First-principles data

[DFT-r2SCAN] MgZnSbN3 (Cm), superlattice with 1/1 periodicity: hole mass (harmonic mean over directions) = 0.470 m_e